α-cristobalite SiO2(101) with 4.9 single silanols per nm², Cl atom (in CHCl2HfO2; bonded to Hf; one of 2 alike) of the adsorbed product of the step O-HfCl3* + HCOOH → O-HfCl2(O2CH)* + HCl (earlier: HfCl4 binds at O-H and loses Cl as HCl), coverage 0.61 per nm²
functional: r²SCAN on r²SCAN+rVV10 geometries
remark: the product may have lower forms
Bader charge of Cl (ground state): -0.60 e
Bader charge of Cl (with the core hole, counting its charge): 0.12 e
adsorbate's gain of Bader electrons with the core hole (which overstates the charge transfer): 0.15
range of the initial-state Cl 2p3/2 shifts over the like atoms (highest less lowest): 0.25 eV

NiSi₂ in Fm3̄m, Si self-interstitial, lowest-energy non-dumbbell interstitial found, in an open site
functional: r²SCAN + dilute-defect thermodynamics with r²SCAN vibrations
remark: not checked against measurements; which defect holds an off-stoichiometry is unsure
log10 of the equilibrium concentration per lattice site at 400 °C (stoichiometric crystal): -25.8
log10 of the equilibrium concentration per lattice site at 400 °C (0.2 at.% excess Ni): -27.3
log10 of the equilibrium concentration per lattice site at 400 °C (0.2 at.% excess Si): -24.6

nitrogen vacancy near the SiO₂/GaN(11̄00) interface, 6.2 Å into the GaN from interface 2, site bonded to 4 Ga
functional: r2SCAN
remark: one site in one model; the same calculation in HSE06 missed its lab check
transition level above valence band of GaN (+1/0): 2.36 eV

aqueous conversion of [CeF4(H2O)4]⁻ (dodecahedral, doublet) to [CeF4(H2O)2]⁻ (octahedral, doublet), water gained or lost referenced to the liquid
functional: ωB97M-V/SMD//B3LYP-D4 with 12 explicit outer waters and a learned potential's vibrations
remark: not checked against measurements; unsure by about 10 kJ/mol
standard Gibbs energy change at 25 °C: 4.0 kJ/mol

a-InGaZnO₄ at a low density of 5.53 g/cm³, Zn atom (with a share of the trapped electrons; neighbours O at 1.94, 1.98 and 2.13 Å; nearest metal In at 2.52 Å; 2.7 Å from the defect) at an O vacancy holding one H (charge -1; as H on metal; the missing O was bonded to 1 In, 2 Ga and 1 Zn; nearest metals Ga at 1.8 Å, In at 2.5 Å, Ga at 2.5 Å, Zn at 2.7 Å and Zn at 2.9 Å)
functional: HSE06 on r²SCAN geometries
remark: such values missed their lab check; a learned potential made the glass; it may ionize in a larger cell; metals trap two of the electrons, and in HSE06 such forms are almost never as stable as charge +1; includes a lasting rearrangement of the glass
quadrupole coupling C_Q of ⁶⁷Zn: -23.0 MHz
field-gradient asymmetry η: 0.55

otherwise H-covered Ge(110), band of the umbrella of SiH3 bonded to Si (one mode per cell) at the reacting site after the step Si2H6(g) → Si2H5* + H* (at two bonded surface atoms (bare Ge and bare Ge)), 1.4 nm² cell
functional: PBEsol
remark: not checked against measurements; the product may have lower forms
infrared intensity (per cell, field normal to the surface): 26 km/mol

Br atom transfer from adsorbed SiBrI to the Si-terminated (112) surface of tetragonal MoSi₂, leaving SiI*
functional: harmonic transition-state theory on optB88-vdW//rev-vdW-DF2
remark: the same calculation in rev-vdW-DF2 missed its lab check on barriers; the surface itself rearranges
log10 of the backward rate constant in s⁻¹ (300 °C, per site at unit coverages): 8.3

bare Co(0001) slab, reaction Ru(tmm)(CO)3 → C7H5O3Ru* + H* (by C-H scission; Ru(tmm)(CO)3 = tricarbonyl(trimethylenemethane)ruthenium) at a full inhibitor layer of ethanol (bound by EtOH → C2H5O* + ½ H2; 5.4 per nm²), slab cell with a surface area of 1.47 nm²
functional: r²SCAN+rVV10
remark: an unconfirmed saddle; the inhibitors move aside, over an unknown barrier
Bader charge of the reacting C atom at the transition state: -0.44 e
Bader charge of the reacting H atom at the transition state: -0.11 e

an isolated pair of neutral Be and La atoms, lowest electronic state found, relative to the separate atoms
functional: scalar-relativistic PBE0
remark: not checked against measurements
interaction energy (0.125 Å apart): 10278.5 eV
interaction energy (0.15 Å apart): 7496.0 eV
interaction energy (0.2 Å apart): 4363.0 eV
interaction energy (0.25 Å apart): 2714.5 eV
interaction energy (0.3 Å apart): 1789.0 eV
interaction energy (0.35 Å apart): 1243.8 eV

monoclinic HfO2 in P21/c, N on O's site next to interstitial H, charge +1, spin 1/2, on the O site with 3 Hf at a mean 2.08 Å, about C1 symmetry, nucleus: O with 4 Hf at 2.16 to 2.30 Å and 1 H at 2.38 Å, 2.87 Å from the atom with the most spin
functional: HSE06
remark: this charge is never the stable one
principal ¹⁷O hyperfine value (smallest in size): -0.62 MHz
principal ¹⁷O hyperfine value (middle in size): -0.64 MHz
principal ¹⁷O hyperfine value (largest in size): -11.4 MHz
core-polarization part of the isotropic ¹⁷O hyperfine coupling: 2.79 MHz

Mo(CH₂CHCHCH₂)₃(g) + 24 N₂O(g) → Mo(s) + 12 CO₂(g) + 9 H₂(g) + 24 N₂(g)
functional: rev-vdW-DF2
remark: this method missed its lab check, putting depositions too far uphill
electronic reaction energy: -54.97 eV
reaction free energy with each gas at 1 bar (200 °C): -70.93 eV
reaction free energy with each gas at 1 bar (300 °C): -73.71 eV
reaction free energy with each gas at 1 bar (400 °C): -76.56 eV

Ir(111) (clean surface), Cl atom (in C2H6ClSi; bonded to Si, and to Ir of the surface) of reacted SiMe2Cl2 (split into C2H6ClSi (on Ir) and Cl (on Ir)), at a coverage of 0.98/nm²
functional: r²SCAN ΔSCF on r²SCAN+rVV10 geometries
remark: its lab check passed, but had no case like this; other products may be lower
core-level Cl 2p3/2 binding energy (from the Fermi level, calibrated to one measured line): 198.75 eV

MgO, migration of the In interstitial, path: the lowest for long-range travel, charge +1
functional: HSE06
remark: a rival form or path lies close; not checked against measurements
migration volume (positive if pressure raises the barrier): 3.2 Å³
slope of the migration barrier with tensile biaxial strain in the (001) plane (minimum over orientations): -285 meV/%
slope of the migration barrier with tensile biaxial strain in the (001) plane (maximum over orientations): 74 meV/%
slope of the migration barrier with tensile strain under uniaxial stress along [110] (minimum over orientations): -181 meV/%
slope of the migration barrier with tensile strain under uniaxial stress along [110] (maximum over orientations): 35 meV/%

Si, W at a substitutional site, neutral charge state, spin moment 2 μB, defect density 1×10²⁰ cm⁻³
functional: HSE06 (partly with r²SCAN force constants) + T-matrix and Boltzmann transport
remark: the same calculation in r2SCAN missed its lab check; leaves out scattering by the defect's spin or reorientation; from a small supercell, whose images affect the defect strongly
lattice thermal conductivity at 300 K (free paths limited by boundaries to 20 nm): 12.8 W/(m K)
lattice thermal conductivity at 300 K (free paths limited by boundaries to 100 nm): 23.2 W/(m K)
lattice thermal conductivity at 300 K (free paths limited by boundaries to 1000 nm): 32.7 W/(m K)

Ag in Fm3̄m, In-Pt complex formed by replacing two Ag atoms with one In and one Pt, 108-site supercell, pair separation 4.14 Å, lattice-site separation 4.11 Å, 4 common host neighbors
functional: r2SCAN
remark: this method missed its lab check on indium's pairs in Cu and Ag; may not be converged with the k-mesh
binding energy (positive if they attract): -0.040 eV

AlN(101̄0) with OH on every surface Al and H on every surface N, one per atom, reaction O-H* + Hf(NMe2)4 → O-Hf(NMe2)3* + HNMe2 (first ligand exchange), lateral cell area of 0.93 nm²
functional: rev-vdW-DF2//r²SCAN+rVV10
remark: not checked against measurements
adsorption energy before reaction (negative if bound): -1.11 eV
reaction energy (from the separated reactants to the separated products): -1.40 eV
reaction energy (from the separated reactants to the separated products, at the best site found): -1.56 eV
reaction energy (from the separated reactants to the adsorbed products, before desorption): -2.43 eV
desorption energy of the gaseous product: 1.03 eV

Si₃N₄ in P6₃/m, β-Si₃N₄ prototype, stretched along [21̄1̄3] with all other strains free to relax
functional: HSE06 on r²SCAN geometries
remark: the same calculation in r2SCAN missed its lab check
ideal tensile strength (estimated at r2SCAN's peak strain): 48.6 GPa

AbA BcB AbA BcB AbA polytype of 5-layer WS₂, sites labeled bottom to top, uppercase for anions and lowercase for cations
functional: HSE06 on r²SCAN+rVV10 geometries
remark: not checked against measurements
valence band maximum relative to the vacuum above (at Γ): -5.496 eV
share of the valence band maximum on layer 1 from the bottom: 6 %
share of the valence band maximum on layer 2 from the bottom: 27 %
share of the valence band maximum on layer 3 from the bottom: 35 %
share of the valence band maximum on layer 4 from the bottom: 27 %
share of the valence band maximum on layer 5 from the bottom: 6 %

OH-terminated amorphous TiO₂ (4.1 OH nm⁻²), reaction O-H* + MoO2Cl2 → O-MoO2Cl* + HCl at a full inhibitor layer of trimethoxy(propyl)silane (bound by Si(nPr)(OMe)3 + H* → SiC5H13O2* + CH4O; 2.0 per nm²), 1.46 nm² surface unit cell, gas-phase pressure of 10 Pa
functional: transition-state theory on optB88-vdW//r²SCAN+rVV10
remark: not checked against measurements; from a constrained structure, not a true saddle; one patch of a glass that a learned potential made; the products lie above the transition state; with estimated vibrations
log10 of the net rate per site in s⁻¹, ignoring competing reactions (250 °C): 4.2
log10 of the net rate per site in s⁻¹, ignoring competing reactions (400 °C): 4.1
log10 of the net rate per site in s⁻¹, ignoring competing reactions (550 °C): 3.8

Rh in Fm3̄m, Br interstitial, in equilibrium with HBr and H₂ at 1 bar each, compound phases excluded
functional: r2SCAN
remark: not checked against measurements; the small cell strains the interstitial, raising its energy
log10 of the solubility in Br atoms per host atom (100 °C): -108.6
log10 of the solubility in Br atoms per host atom (400 °C): -62.7
log10 of the solubility in Br atoms per host atom (800 °C): -41.4

reaction Ru(chd)(CO)3* → Ru(CO)3* + chd* on Ru(0001), chd: 1,3-cyclohexadiene
functional: optB88-vdW//rev-vdW-DF2
remark: this method puts whole depositions too far uphill
reaction energy (each species adsorbed separately): -0.60 eV

gas-phase proton-transfer reaction NbBr₅ + N₂H₄ → Nb(NH₂NH)Br₄ + HBr
functional: transition-state theory with Eckart tunneling on ωB97M-V//ωB97X-D3(BJ)
remark: this method missed its lab check on rates; overstated, as the saddle lies below the reactants
log10 of the rate constant in cm³ molecule⁻¹ s⁻¹ (100 °C, high-pressure limit): -10.9
log10 of the rate constant in cm³ molecule⁻¹ s⁻¹ (200 °C, high-pressure limit): -11.9
log10 of the rate constant in cm³ molecule⁻¹ s⁻¹ (300 °C, high-pressure limit): -12.5
log10 of the rate constant in cm³ molecule⁻¹ s⁻¹ (400 °C, high-pressure limit): -12.9

Al₂O₃ in R3̄c, brittle cleavage parallel to the (101̄0) crystallographic plane, corundum lattice, split between atomic layers spaced by 1.15 Å, exposing oxygen on each side
functional: HSE06 on r²SCAN geometries
remark: not checked against measurements; may depend on the slab's thickness
relaxed work of separation (both faces together, in the 1×1 cell): 4.57 J/m²

4H-SiC, defect pair of Ti at the Si position and a C-site vacancy, C_h–Si_k site pair, total magnetization 1 μ_B (q = +1) and 0 μ_B (q = 0)
functional: HISS
remark: the spin is unsure; a lower electronic state was found; from an extrapolated curve; such barriers missed their lab check, and real ones can be far lower
classical capture barrier from the configuration-coordinate curves (electron capture at charge +1): 0.78 eV

conversion of aqueous [Cu(H₂O)₆]²⁺ to [Cu(C₄H₄NO₂)(H₂O)₄]⁺ with uptake of one C₄H₄NO₂⁻ and loss of 2 H₂O, ligand, in any protonation state: succinimidate
functional: r²SCAN-D4/SMD//B3LYP-D4 with no outer waters
remark: the same calculation in ωB97M-V/SMD missed its lab check; the method's mean absolute error on like measurements is 8.8 log units
log10 of the binding constant at 25 °C: 15.7

bare Cu(111), reaction Hf(NEtMe)4 → Hf(NEtMe)3* + NEtMe* (Hf(NEtMe)4 = tetrakis(ethylmethylamido)hafnium) at a full inhibitor layer of acetic acid (bound by AcOH → C2H3O2* + ½ H2; 6.7 per nm²), less one molecule per cell,, 1.48 nm² cell
functional: rev-vdW-DF2//r²SCAN+rVV10
remark: not checked against measurements; the inhibitors move aside, over an unknown barrier
transition-state energy (relative to the separated reactants): 0.90 eV
activation barrier (from the adsorbed state): 1.52 eV
shift of the transition-state energy by the inhibitor (inhibited less uninhibited surface, each at its best site): 1.77 eV
reaction energy (from the separated reactants to the adsorbed products): -0.83 eV

OH-terminated amorphous Ta₂O₅ (4.7 OH nm⁻²), MoCl5 adsorbed on a full inhibitor layer of acetylacetone (enol) (bound by Hacac + OH* → C5H7O2* + H2O; 3.1 per nm²), 1.27 nm² surface unit cell, gas-phase pressure of 10 Pa
functional: transition-state theory on r²SCAN+rVV10
remark: not checked against measurements; one patch of a glass that a learned potential made; the slab has a lower form; with estimated vibrations
log10 of the equilibrium fractional coverage by the intact molecule, ignoring reactions (400 °C): -5.8

Ti₂Ni₂In in P4₂/mnm, r2SCAN lattice parameters and atomic positions
functional: PBEsol + Boltzmann transport with a constant mean free path
remark: the same calculation in r2SCAN missed its lab check; so anisotropic that a polycrystal's value can lie far from the mean
apparent carrier density from the size of the mean Hall coefficient at 295 K: 1.21 ×10²² cm⁻³
Hall mobility at 295 K per nm of mean free path: 3.22 cm²/(V s)

bixbyite In₂O₃, defect pair of an In-site vacancy and the H interstitial, charge -1, spin 1/2, on the In site with 6 O at a mean 2.19 Å, about C1 symmetry, nucleus: H with 1 O at 0.98 Å, part of the defect, 3.6 Å from the atom with the most spin
functional: HSE06
remark: this charge is never the stable one
isotropic ¹H hyperfine coupling a: 0.03 MHz
axial ¹H hyperfine coupling b (A∥ = a + 2b): 1.65 MHz
net spin on the atom (in its Voronoi cell): -0.001 electrons